Calculated properties

Within r²SCAN+rVV10, the reaction O-H* + Co(iPr-amd)2 → O-Co(iPr-amd)* + HiPr-amd (first ligand exchange; iPr-amd = N,N'-diisopropylacetamidinato) on hydroxylated α-cristobalite SiO2(101) with 4.9 single silanols per nm² (1.63 nm² surface cell) is found to have a ZPE correction to the transition state energy, referenced to the separated reactants of -0.02 eV and a ΔE_ZPE of the overall reaction, from separated reactants to separated products of 0.04 eV.

Within r²SCAN+rVV10, the reaction Si-CH3 + HBr → Si-Br + CH4 of one molecule with one Si-CH3 bond in hydrogenated amorphous silicon carbide (SiC:H) with 42% H (modelled as Si40C44H60) (at one 1.86 Å bond picked as typical, with the attacked Si bonded to 4 C, and the leaving C to 3 H and 1 Si at angles of 107°, 113° and 114° to the bond) (remark: the glass is a bond-switching model; the highest of 2 saddles) is found to have a zero-point energy correction to the transition-state energy relative to the free gas and the empty glass of 0.14 eV.

The reaction Si-O + HCl → Si-Cl + H-O of one molecule with one Si-O bond in amorphous Si44O66 (SiOₓ, x = 1.5) (a 1.63 Å bond chosen as representative, in a 146° Si–O–Si bridge, with 3 O and 1 Si on the attacked Si and 2 Si on the leaving O) was studied in r²SCAN+rVV10 (remark: the glass is a bond-switching model; rough, as the saddle's unstable mode wasn't resolved; the attacked bond doesn't fully break), where its zero-point energy correction to the transition-state energy relative to the free gas and the empty glass equals 0.12 eV.

Within r²SCAN+rVV10, the reaction Ge-Se + H2O → Ge-OH + H-Se of one molecule with one Ge-Se bond in a-GeSe2 (one bond selected for low ETS, r = 2.41 Å, CN(attacked Ge) = 4 Se, CN(leaving Se) = 2 Ge, θ(Ge–Se–Ge) = 108°) (remark: a learned potential made the glass; the highest of 2 saddles) is found to have a zero-point energy correction to the transition-state energy relative to the free gas and the empty glass of 0.07 eV.